First-principles data

V_O near the a-SiO2/β-Ga2O3(-201) interface, 3.0 Å into the amorphous SiO2 from interface 1, at a site bonded to 2 Si, Fermi level at the VBM of β-Ga2O3, against O2 molecules by HSE06 (remark: one site in one model; not converged with the cell's size; not checked against measurements) -> formation energy (q = +2) -0.49 eV
amorphous phase of In-Ga-Zn-O with 3:2:1 cation stoichiometry, H atom (of a hydroxyl; nearest O at 0.979 and 1.95 Å; its O has Ga at 1.82 Å (which has 4 O), In at 2.20 Å (4 O)) at interstitial H (charge -1; as a hydroxyl; nearest metals Ga at 2.4 Å, In at 2.8 Å, In at 3.0 Å, In at 3.2 Å and Ga at 3.2 Å) by HSE06 on r2SCAN geometries (remark: such values missed their lab check, which had only other elements; a learned potential made the glass; it may ionize in a larger cell; metals trap two of the electrons, and in HSE06 such forms are almost never as stable as charge +1; includes a lasting rearrangement of the glass) -> ²H quadrupolar coupling constant (C_Q) 0.254 MHz, EFG tensor asymmetry 0.06
O vacancy near the interface of SiO2 on relaxed Si0.25Ge0.75(001), molecular O2 reference state, Fermi level at Ev of Si0.25Ge0.75, site bonded to 2 Si lying 1.5 Å into amorphous SiO2 from interface 1 by HSE06 (remark: one site in one model; not converged with the cell's size; not checked against measurements) -> formation energy (q = +2) 6.94 eV
gas-phase dissociation Pt(CO)2(PMe3) → Pt(CO)(PMe3) + CO by PBE0-D3(BJ)//ωB97X-D3(BJ) (remark: not checked against measurements) -> dissociation energy at 0 K 1.14 eV
low-cristobalite SiO2(101) carrying 4.9 single (Q³) SiOH groups per 100 Å², reaction O-ZrI3* + NH3 → O-ZrI2(NH2)* + HI (co-reactant's ligand exchange; following O-H* + ZrI4 → O-ZrI3* + HI; the grafted Zr is bonded to one O and one OH of the surface), simulation cell of area 1.63 nm² by r2SCAN+rVV10 -> theoretical gap between the highest occupied and lowest unoccupied levels of the unreacted thin slab (surface states included) 3.01 eV, theoretical transition-state bandgap of the thin slab with surface states included 3.18 eV, theoretical final-state band gap Eg of the thin slab (with surface states, without any gas-phase product) 3.52 eV
the gas-phase ion-pair formation e⁻ + IrMe(CO)3 → Ir(CO)3⁻ + CH3⁺ + e⁻ by CCSD(T)//ωB97X-D3(BJ) (remark: not checked against measurements) -> thermodynamic threshold (T = 0 K) 10.06 eV
aqueous-phase oxidation of Al(OH)2(H2O)-PH2 (a model cluster for AlP) with Br2 at the Al-P bond, reactants plus 3 explicit H2O, etchant conc. 1 M, multistep oxidative route by PBE0-D3(BJ)/SMD//B3LYP-D4 (remark: this method missed its lab check; no saddle was found, so a constrained structure stands in for it; in ωB97M-V/SMD it lies below a neighboring minimum, so is no barrier from that side; includes the metal's uptake of water; the metal may hold too few waters) -> relative free energy of transition state 1 from the separated reactants, P–Br bond making and Br–Br bond breaking, 25 °C -10.5 kJ/mol, G(TS2) − G(separated reactants) for the Al–P bond-breaking step at 25 °C -198.9 kJ/mol
loss of one H atom from adsorbed HCOOH to the Mo(321) surface, leaving COOH* and H*, at a N(CH3)2 precoverage of 3.6 per nm², A = 1.11 nm² by RPBE//rev-vdW-DF2 (remark: not checked against measurements) -> reaction energy relative to isolated adsorbed species, without coadsorbate interactions -0.96 eV
a single W adatom at a close-packed step of V(110) by PBEsol (remark: the adatom is metastable, as it's lower once it enters or rearranges the surface) -> adsorption energy difference between the foot of the step and the terrace (step minus terrace, negative if the step is favored) -1.246 eV
perovskite cell of 8 SrTiO3 units with co-substitution of 4 Sr by Ca and 4 Ti by Hf, SG P1, 1 SQS cell, unstressed, pc axes a ≤ b ≤ c by PBEsol on r2SCAN+rVV10 geometries (remark: this method missed its lab check) -> clamped-ion permittivity ε∞,a 5.18, relative permittivity at optical frequencies for E ∥ b 5.11, electronic (ion-clamped) permittivity along c 5.11
H-covered Ru(0001) (θ = 1 ML, fcc sites), C atom (in C9H24NO3Si, which has no bond to the surface; bonded to 2 H, O and C; 3.9 Å above the adsorbate-free surface's top heavy atom) of reacted (3-aminopropyl)triethoxysilane (turned into C9H24NO3Si (with H from the slab, with no bond to the surface)), adsorbate coverage of 0.63 per nm² by PBEsol ΔSCF on r2SCAN+rVV10 geometries (remark: not checked against measurements; other products may be lower; the hole is probably overscreened in this small cell) -> core-level C 1s binding-energy shift (relative to C bonded to 2 H, O and C in gaseous APTES, after adding the adsorbate-free surface's work function) -0.24 eV
breaking of the Hf–O bond of cluster Hf(OH)3–OY(OH)2(H2O) (model of doped or mixed HfO2) by OH⁻ ions in water, 3 extra explicit H2O, [etchant] = 1 M, hydrolysis pathway by PBE0-D3(BJ)/SMD//B3LYP-D4 (remark: this method missed its lab check; includes the metal's uptake of water; the metal may hold too few waters; forms with a further bridge, which can be much lower, were left out) -> activation free energy ΔG‡ for breaking the Hf-O bond at 25 °C (referenced to infinitely separated reactants) -49.4 kJ/mol, G_rel of the product complex (25 °C, reference: infinitely separated reactants) -74.0 kJ/mol
NiCl2 + GeH4 → NiHCl + GeH3Cl (gas-phase ligand exchange) by r2SCAN-D4//ωB97X-D3(BJ) (remark: not checked against measurements; the saddle lies below the separated products) -> enthalpy of activation at 298 K (triplet pathway, from separated reactants) 57.7 kJ/mol
wurtzite aluminium nitride (P6_3mc, No. 186), nitrogen self-interstitial (N_i), q = -3, point group Cs by HSE06 at r2SCAN's lattice -> defect bond length d_N-Al (shortest) 1.782 Å
Ge(111), with one H on each top Ge atom, recoil ejection of H from the surface, kick along the outward normal to the H atom, which has 1 H-Ge bond to the surface and is outermost, 1.25 nm² cell at 0 K by PBEsol on r2SCAN geometries (remark: the same calculation in r2SCAN missed its lab check on differences between elements' cohesive energies) -> energy cost of removing a neutral hydrogen atom with all atomic positions fixed 3.15 eV
gaseous GaC4Cl2H10N in the saturated vapor over solid Ga2(NHtBu)2Cl4, P21/c molecular crystal with 2 formula units in the primitive unit cell by r2SCAN-D4//rev-vdW-DF2 (remark: the same calculation in rev-vdW-DF2 missed its lab check on differences between like compounds; melting and decomposition are ignored; this method overstates metal-organics' vapor pressures, on average over tenfold; a very soft mode may overstate the entropy and pressure) -> equilibrium mole fraction at the temperature corresponding to a vapor pressure of 1 mmHg 1.7e-09